| Compound | Symmetry | System | Method | Result |
|---|---|---|---|---|
| Sn5Te6 | No. 12 | (110) slab | r2SCAN+rVV10 | E_surf 0.34 J m⁻² |
| ordered AgGaSe1.5S0.5 | No. 5 | Ga-site Co | r2SCAN, against HSE06's band edges | acceptor level position above Ev 0.63 eV; depth of the defect's deepest level from the nearer band edge 0.63 eV; peak emission energy Eem of the defect 0.90 eV; classical capture barrier height in the configuration coordinate diagram 1.62 eV |
| CaMgTi2O6 | No. 146 | - | r2SCAN+U | compression modulus 159 GPa |
| AgAuSnTe3 | No. 11 | - | r2SCAN+rVV10 | density ρ 8.39 g/cm^3; ΔE vs. competing phases 69 meV/atom; cohesive energy per atom 3.09 eV per atom; total density of states (TDOS) at EF 0.42 per eV per atom |